Cr3FePd12 in P4/mmm
functional: DFT-r2SCAN
elastic modulus c11: 215 GPa
elastic modulus c12: 149 GPa
elastic modulus c13: 149 GPa
elastic modulus c33: 216 GPa
elastic modulus c44: 90.8 GPa
elastic modulus c66: 93.2 GPa

cubic TbNi4Au in F-43m
functional: DFT-r2SCAN
elastic modulus c11: 245 GPa
elastic modulus c12: 119 GPa
elastic modulus c44: 76.1 GPa

Y8P3Se4S in R-3m
functional: DFT-r2SCAN
elastic modulus c11: 158 GPa
elastic modulus c12: 42.1 GPa
elastic modulus c13: 57.6 GPa
elastic modulus c33: 138 GPa
elastic modulus c44: 70.9 GPa
elastic modulus c14: -22.8 GPa

cubic HfZrMoPd in F-43m
functional: DFT-r2SCAN
elastic modulus c11: 273 GPa
elastic modulus c12: 110 GPa
elastic modulus c44: 63.7 GPa

rhombohedral Sc5Hf3N8 in R-3m
functional: DFT-r2SCAN
elastic modulus c11: 481 GPa
elastic modulus c12: 115 GPa
elastic modulus c13: 117 GPa
elastic modulus c33: 472 GPa
elastic modulus c44: 183 GPa
elastic modulus c14: -3.0 GPa

monoclinic BiSnBS4 in P21
functional: r²SCAN+rVV10
elastic modulus c44: 5.9 GPa
elastic modulus c55: 13.5 GPa
elastic modulus c66: 10.8 GPa
elastic modulus c15: -4.9 GPa
elastic modulus c25: -1.9 GPa
elastic modulus c35: 4.7 GPa

Sr2MnGaO5 in Ima2
functional: r²SCAN+U
elastic modulus c11: 183 GPa
elastic modulus c12: 106 GPa
elastic modulus c13: 92.2 GPa
elastic modulus c22: 195 GPa
elastic modulus c23: 67.5 GPa
elastic modulus c33: 227 GPa

monoclinic Ca3PdSn3 in C2/m
functional: DFT-r2SCAN
elastic modulus c11: 93.5 GPa
elastic modulus c12: 25.8 GPa
elastic modulus c13: 33.8 GPa
elastic modulus c22: 96.8 GPa
elastic modulus c23: 36.0 GPa
elastic modulus c33: 86.7 GPa